First-principles data

Zr$_2$YN$_3$ (#164), (11-20) surface, 9.8 Å film by r2SCAN meta-GGA => mean distance to the nearest neighbour 2.224 Å, distance between the film's outermost nuclei 8.754 Å, shortest distance between two atoms 2.115 Å
CoRuTa$_2$Si$_2$ (#166), (11-20) surface, 3.9 Å film by r2SCAN meta-GGA => mean distance to the nearest neighbour 2.291 Å, distance between the film's outermost nuclei 2.421 Å, shortest distance between two atoms 2.274 Å
ordered InSe$_{0.25}$S$_{0.75}$, 2D sheet by r2SCAN meta-GGA => mean distance to the nearest neighbour 2.544 Å, height between the outermost atoms 5.280 Å, lattice constant a 3.919 Å, lattice constant b 6.783 Å, mean distance from Se to its 3 nearest neighbours 2.633 Å, mean distance from S to its 3 nearest neighbours 2.534 Å
Ir$_2$YP$_2$ (#129), (1 0 0) surface, 6.1 Å film by r2SCAN meta-GGA => mean distance to the nearest neighbour 2.458 Å, distance between the film's outermost nuclei 4.550 Å, shortest distance between two atoms 2.285 Å
W$_3$B$_2$ (#127), (1 0 1) surface, 7.0 Å film by r2SCAN meta-GGA => mean distance to the nearest neighbour 2.131 Å, distance between the film's outermost nuclei 6.157 Å, shortest distance between two atoms 1.810 Å
ZnPt$_5$Rh$_4$ (#123), (1 0 1) surface, 8.1 Å film by DFT (PBEsol) => mean distance to the nearest neighbour 2.606 Å, distance between the film's outermost nuclei 7.259 Å, shortest distance between two atoms 2.535 Å
Hg2SeTe (Pmn21), (100) surface, 4.5 Å film by r2SCAN meta-GGA => mean distance to the nearest neighbour 2.649 Å, distance between the film's outermost nuclei 2.939 Å, shortest distance between two atoms 2.592 Å
ordered Hf$_{0.6}$Zr$_{0.4}$S$_{1.8}$Te$_{0.2}$ (#8), 2D sheet, 2 layers by HSE06+D3 => mean distance to the nearest neighbour 2.554 Å, height between the outermost atoms 9.696 Å, mean spacing of the layers 6.231 Å